Calculated properties

With LDA, we obtain for titanium-doped HfO₂, orthorhombic, space group Pbcn (No. 60), 12.5% cation-site doping (-2% biaxial strain relative to the polar phase's (001) plane, lowest-energy orientation for this phase, one Hf₂₈Ti₄O₆₄ SQS cell) (remark: not checked against measurements) an energy relative to the polar o-phase (Pca2_1) film of 45.5 meV per formula unit.
Calculations on a Va_Al-Hᵢ pair in theta-Al₂O₃ (charge state -1, total spin 1/2, Al site with CN = 4 (avg. Al–O 1.77 Å), point group ≈ Cs) with HSE06 yield a spin population summed over all Al atoms of -0.01 electrons, a spin population summed over all H atoms of 0.00 electrons and a spin population summed over all O atoms of 1.01 electrons.
With r2SCAN, we obtain for vacancy-assisted Hf migration in NiSi (space group Pnma, #62) (Ni sublattice, paired with V_Ni, lattice parameters b < a < c) (remark: not checked against measurements; an upper bound; activation energies built on it missed their lab check) a migration energy along [010] of 2.15 eV, an upper limit of the migration energy within the (001) plane of 2.78 eV, an Em (3D), upper bound of 2.85 eV and a peak energy of the highest impurity–vacancy exchange step, measured from the most strongly bound impurity–vacancy pair of 0.78 eV.
With spin-polarized r2SCAN+rVV10 on geometries relaxed without spin, we obtain for (001)-oriented polar orthorhombic Hf₀.₅Zr₀.₅O₂ (space group Pca2_1) between short-circuited titanium-terminated TiN(111) electrodes (8 cation planes thick, ordered alloy, rock-salt TiN strained to fit the film, abrupt single-domain model, polarization counted from cubic fluorite, with 1/2 H added for each outermost cation at its top interface, at the bottom electrode) (remark: the same calculation in r2SCAN+rVV10 missed its lab check; includes any change in the interface's bonding) an electron barrier with polarization pointing away from the electrode minus that with it pointing toward the electrode of 0.60 eV.
Calculations on a Mg_Hf-Va_O pair in HfZrO₄ (space group Pc, #7) (O site, 2 Hf + 1 Zr neighbours at a mean 2.11 Å, net moment 0 μB at charge +2 and 1 μB at charge +1) with DD-r2SCAN (remark: one charge is never the lowest (negative U); one vibration describes it poorly; from an extrapolated curve; such barriers missed their lab check, and real ones can be far lower) yield a Marcus barrier for electron capture in charge state +2 of 0.10 eV.
With TASK on r2SCAN geometries, we obtain for BAs (F-43m) with O on 6.25% of the As sites (2.3×10²¹ cm⁻³) (periodic array of neutral dopants, at the undoped r2SCAN lattice, site symmetry mm2, no spin-orbit coupling) (remark: not checked against measurements; the valence band edge is ill-defined) a calculated centre of gravity of the minority-spin impurity band in the band gap above the top of the valence band of 1.43 eV, a calculated E_min − EV for the minority-spin impurity band in the band gap of 1.07 eV, a calculated top of the spin-down (minority) in-gap impurity band, referenced to the valence band top of 1.70 eV, a minority-spin (↓) in-gap IB filling of 0.0 %, a fraction of the minority-spin in-gap impurity band localized on O of 4 % and a fraction of the minority-spin in-gap impurity band localized on the nearest neighbors of O of 41 %.
With HSE06, we obtain for Os on Si's site in α-quartz SiO2 (space group P3221) (charge -1, spin 3/2, about C2 symmetry, nucleus: Si with 4 O at 1.60 to 1.63 Å, 3.01 Å from the atom with the most spin, mean of 2 alike) (remark: the isotropic part lacks core polarization) a weakest principal silicon-29 hyperfine coupling of -2.32 MHz, a ²⁹Si A-tensor principal component of second-largest magnitude of -2.99 MHz and a ²⁹Si A-tensor eigenvalue of greatest magnitude of -4.96 MHz.
Calculations on the AbC AbC-stacked SnSSe/HfSe₂ heterobilayer with SnSSe on top, ordered Se-Sn-S from the bottom (stacking listed bottom to top, anions in uppercase, layers strained to a common in-plane lattice constant) with LDA (remark: not checked against measurements) yield an interlayer distance between facing atomic planes of 2.876 angstrom, an electrostatic potential of the top vacuum region relative to the bottom one of -322.9 mV, a rigid-layer shear mode frequency of 16.9 cm-1 and a rigid-layer breathing mode frequency of 32.1 cm-1.